Computed values

Within r2SCAN+rVV10, a neutral Sb atom on Si's site in clean Si(001)-2×1, with its top layer of P (2.36 nm² cell) (remark: a carrier lies partly on the slab's underside; includes a rearrangement of the surface) is found to have a change in the cell's outward dipole (with Sb in the third atomic layer (under a dimer row), from the slab with Sb in the ninth atomic layer) of 0.11 e Å.
An O atom (bonded to 3 In; 3.07 Å from the defect) at an O vacancy (charge +2; the missing O was bonded to 3 In; nearest metals In at 2.3 Å, In at 2.4 Å, In at 3.3 Å, In at 3.4 Å and In at 4.0 Å) in amorphous In₂O₃ (a-In₂O₃) was studied in r²SCAN (remark: not checked against measurements; a learned potential made the glass; includes a lasting rearrangement of the glass; without the cell's charged background, about 0.2 eV higher per unit of positive charge; with the core hole its sign may differ), where its initial-state O 1s binding-energy shift (relative to its element's mean in the defect-free film) equals 0.09 eV and its initial-state O 1s binding-energy shift (relative to the same atom without the defect) equals 0.18 eV.
Manganese replacing indium at the phosphorus core of the Lomer edge dislocation in indium monophosphide (#216) (Burgers vector 1/2⟨110⟩, line along ⟨110⟩, glide plane (001), core structure: 5/7 ring, one defect per 16.7 Å of line) was studied in r²SCAN (remark: the crystal between the cell's cores is strongly sheared), where its distance from Mn to its nearest atom (at the core, charge -1) equals 2.49 Å, its Löwdin charge of Mn (at the core, charge -1) equals 1.10 e, its Hirshfeld moment of Mn (at the core, charge -1) equals 4.45 μB, its distance of its best site from the core's centre (charge -1) equals 3.2 Å and its excess Voronoi volume of its best site in the clean core (charge -1) equals 7.1 %.
The reaction Hf-O + HBr → Hf-Br + H-O of one molecule with one Hf-O bond in non-crystalline Hf₂Si₂O₅N₂ (at one 2.27 Å bond picked as typical, with the attacked Hf bonded to 5 O and 2 N, and the leaving O to 3 Hf at angles of 101° and 106° to the bond, in the product) was studied in r2SCAN+rVV10 (remark: a learned potential made the glass; other bonds change too; the molecule falls apart with no barrier; the attacked bond doesn't fully break), where its Bader charge of the attacked Hf equals 2.53 e, its Bader charge of the leaving O equals -1.35 e, its Bader charge of the molecule's Br equals -0.61 e and its Bader charge of the transferred H equals 0.66 e.
Within r2SCAN+rVV10, the reaction N-H* + Ti(NMe2)4 → N-Ti(NMe2)3* + HNMe2 (first ligand exchange) on GaN(10-10), with one NH2 on each top Ga and one H on each top N (0.99 nm² cell) (remark: not checked against measurements; includes a rearrangement after desorption) is found to have a desorption energy of the gaseous product of -0.13 eV.
Within HSE, the Nb–In complex (Nb_Hf–In_Hf) in monoclinic hafnium(IV) oxide (net magnetization 0 μB (q = 0), 1 μB (q = -1)) (remark: such barriers missed their lab check, and real ones can be far lower) is found to have a classical capture barrier from the configuration-coordinate curves (electron capture at charge 0) of 0.17 eV and a Marcus capture barrier (electron capture at charge 0) of 0.17 eV.
the aqueous cleavage of the Ge-O bond of Ge(GeH3)2(OH)-OGeH3 (a cluster model of germanium's native oxide) by HF with H3O⁺ (3 further explicit waters, etchant at 1 mol/L, its parts already together, direct path with no adduct) was studied in ωB97M-V/SMD//B3LYP-D4 (remark: this method missed its lab check; a lower path may exist), where its gas-phase electronic part of the Gibbs energy barrier at 25 °C equals 45.4 kJ/mol, its continuum solvation part of the Gibbs energy barrier at 25 °C equals -17.5 kJ/mol, its zero-point part of the Gibbs energy barrier at 25 °C equals -11.6 kJ/mol, its thermal enthalpy part of the Gibbs energy barrier at 25 °C equals 1.1 kJ/mol and its entropic (-TΔS) part of the Gibbs energy barrier at 25 °C equals -2.0 kJ/mol.
Within HSE06 ΔSCF on r2SCAN+rVV10 geometries, a C atom (in C7H11NTi; bonded to H, 2 C and Ti; one of 5 alike) of the adsorbed product of the step O-H* + O-Ti(C5H5)(NMe2)2* → (O)2Ti(C5H5)(NMe2)* + HNMe2 (earlier: TiCp(NMe2)3 binds at O-H and loses NMe2 as HNMe2) on hydroxylated anatase TiO₂(001) surface (4.7 terminal OH/nm²) (surface concentration Γ = 0.78 nm⁻²) (remark: its lab check passed, but had no case like this; the real surface's full reconstruction is left out; the product may have lower forms) is found to have a core-level C 1s binding energy (from the vacuum level of the adsorbate-free surface, calibrated to one measured line) of 289.90 eV.
The pair of substitutional Al on the Si site and off-centre substitutional C on the Ni site in nickel monosilicide (#62) (MnP structure, supercell of 96 lattice sites, interatomic distance 4.13 Å, site-to-site distance 3.48 Å, 1 shared host neighbour(s), C bonded to 4 Si and 1 Ni) was studied in r²SCAN, where its shortest C-Si distance equals 1.89 Å and its displacement of C off the lattice site equals 0.91 Å.
An N atom (in C8H24MoN4; bonded to 2 C and Mo, and to Si of the surface) of reacted Mo(NMe2)4 (inserted into a surface Si-O bond) on amorphous SiO2 with 4.1 F per nm² (coverage 0.69 per nm²) was studied in PBEsol ΔSCF on r2SCAN+rVV10 geometries (remark: not checked against measurements; one small patch, and a learned potential made the glass; the surface is metastable, as it has a lower form; other products may be lower), where its core-level N 1s binding-energy shift (relative to N bonded to 2 C and Mo in gaseous Mo(NMe2)4) equals 1.86 eV.
Within r²SCAN, zinc at the coincidence-site-lattice interface between copper (111) and tantalum-terminated rock-salt TaN(111) (interfacial solute density of one atom per 0.72 nm², 13:9 surface cells in coincidence at 13.9°, TaN side strained by -2.3% and -2.3%) (remark: not checked against measurements; an idealized interface, with no sites tried inside the TaN; the partner has distorted; the conductor would break within itself first) is found to have a free-surface segregation energy from a substitutional site in bulk Cu (negative if bound) (solute on the Cu fracture surface) of -0.25 eV.
interstitial Rh in amorphous Y₂Si₂O₇ (charge state 0, ground-state site in each structural model, averaged over models) was studied in r²SCAN (remark: a learned potential made the glass), where its Bader charge of Rh equals -0.03 e and its net spin moment equals 1 μB.
An O atom (bonded to 2 In and 2 Zn; 2.79 Å from the defect) at an O vacancy with one H 3.6 Å away (charge -1; as H on metal; the missing O was bonded to 2 In and 2 Zn; the metals nearest to the vacant site are In at 1.8 Å, In at 2.1 Å, Zn at 2.3 Å, Zn at 2.4 Å and In at 3.5 Å) in amorphous oxide with a metal composition of In:Ga:Zn = 1:1:4 was studied in LAK on r2SCAN geometries (remark: such values missed their lab check; a learned potential made the glass; it may ionize in a larger cell; metals trap two of the electrons, and in HSE06 such forms are almost never as stable as charge +1; the sign means little, as η is near 1), where its quadrupole coupling C_Q of ¹⁷O equals 3.37 MHz.
Within r2SCAN+rVV10 on rev-vdW-DF2 geometries, an ordered monolayer of the phosphonic acid C12H11O3P (R-PO(OH)2 → RPO3H* + ½ H2, R = biphenyl-4-yl) on bare Ag(111) substrate (remark: this kind of calculation missed its lab check) is found to have a packing density with the lowest energy per molecule (out of 3.47, 3.97 and 4.63) of 4.63 molecules/nm².
Ti₇₂Al₁₈O₁₀ (amorphous) (melted and then quenched) was studied in GGA-PBEsol (remark: a learned potential made the glass), where its typical distance from O to the nearest O equals 2.83 Å, its typical distance from O to the nearest Al equals 3.37 Å, its typical distance from O to the nearest Ti equals 2.00 Å, its typical distance from Al to the nearest Al equals 2.74 Å, its typical distance from Al to the nearest Ti equals 2.66 Å and its typical distance from Ti to the nearest Ti equals 2.66 Å.
Within transition-state theory with Eckart tunneling on PBE0-D3(BJ)//ωB97X-D3(BJ), the gas-phase ligand exchange VOCl3 + Al(N(CH3)2)3 → VO(N(CH3)2)Cl2 + Al(N(CH3)2)2Cl (remark: not checked against measurements; one step's saddle wasn't found in DFT; overstated, as the saddle lies below the reactants) is found to have a log10 of the rate constant in cm³ molecule⁻¹ s⁻¹ (100 °C, high-pressure limit) of -11.0, a log10 of the rate constant in cm³ molecule⁻¹ s⁻¹ (200 °C, high-pressure limit) of -12.2, a log10 of the rate constant in cm³ molecule⁻¹ s⁻¹ (300 °C, high-pressure limit) of -12.9 and a log10 of the rate constant in cm³ molecule⁻¹ s⁻¹ (400 °C, high-pressure limit) of -13.4.
Within PW6B95-D3(BJ)//ωB97X-D3(BJ), the gas-phase adduct of W(NH₂)₃Br₂ with NH₃ preceding protonolysis to W(NH₂)₄Br and HBr (spin doublet) (remark: not checked against measurements; strong spin-orbit coupling is left out) is found to have an enthalpy at 298 K relative to the separated reactants of -60.3 kJ/mol.
Within r2SCAN+rVV10, the reaction Si-OH + H2S → Si-SH + H2O of one molecule with one Si-OH bond in amorphous SiO₂ containing one OH for every six silicon atoms (simulated as Si₃₆O₇₅H₆) (for cleavage of one typical Si–O bond of length 1.61 Å, Si center bound to 4 O, departing O bound to 1 H and 1 Si, Si–O–H angle 117°) (remark: the glass is a bond-switching model) is found to have a zero-point correction to the energy of the molecule beside the bond before it reacts (relative to the free gas and the empty glass) of 0.09 eV and a zero-point correction to the reaction energy (from the free gas and the empty glass, with the by-product removed to the gas) of 0.03 eV.
CH3OH adsorbed on Ru(0001) precovered with 1.3 dmpd per nm² (1.59 nm² cell, dmpd: 2,4-dimethylpentadienyl) was studied in r2SCAN+rVV10//rev-vdW-DF2 (remark: the same calculation in rev-vdW-DF2 missed its lab check on clean surfaces), where its adsorption energy (negative if bound) equals -0.80 eV.
Within ωB97M-V//ωB97X-D3(BJ), the gas-phase dissociation Mn(CF3)(CO)4⁺ → Mn(CO)4 + CF3⁺ (remark: not checked against measurements; far from the other functionals; a ground state's spin is unsure) is found to have a dissociation energy at 0 K of 3.68 eV.
an N vacancy with added F near the interface of h-BN on monolayer MoS₂ (1.8 Å into the h-BN from interface 1) was studied in r2SCAN+rVV10 (remark: one site in one model; shallow levels aren't counted; includes a wider rearrangement of the stack; its depth differs with its charge), where its stable charge with the Fermi level at the VBM of monolayer MoS2 equals 2 e and its stable charge with the Fermi level at the CBM of monolayer MoS2 equals 0.00 e.
Within rev-vdW-DF2, Cu(iPr-amd) adsorbed on Al-terminated θ-CuAl2(001) precovered with 1.1 iPr-amd per nm² (1.83 nm² cell, iPr-amd: N,N'-diisopropylacetamidinate) (remark: this method missed its lab check on clean surfaces) is found to have an adsorption energy (negative if bound) of -4.42 eV and a change in adsorption energy from the clean surface (positive if weaker) of -0.10 eV.
the reaction Mo((CH3)3CN)2(N(CH3)2)2(g) + 2 SiH2I2(g) → MoSi2(s) + 2 CH3C(CH2)CH3(g) + 2 CH3NCH2(g) + 4 H2(g) + 2 I2(g) + N2(g) was studied in ωB97M-V with measured sublimation enthalpies and rev-vdW-DF2's formation energy of the solid (remark: this method missed its lab check), where its reaction enthalpy at 298 K equals 2.88 eV.
The Zn–C complex (Zn_Al–C_O) in α-aluminum(III) oxide (#167) (charge +2, spin 1/2, about C1 symmetry, nucleus: Al with 5 O at 1.84 to 1.99 Å and 1 C at 2.18 Å, 2.18 Å from the atom with the most spin) was studied in HSE, where its quadrupole coupling eQVzz/h of ²⁷Al equals 5.18 MHz, its field-gradient asymmetry η equals 0.10, its net spin on the atom (in its Voronoi cell) equals 0.028 electrons, its net s spin on the atom (in its PAW sphere) equals 0.002 electrons, its net p spin on the atom (in its PAW sphere) equals 0.009 electrons and its net d spin on the atom (in its PAW sphere) equals 0.008 electrons.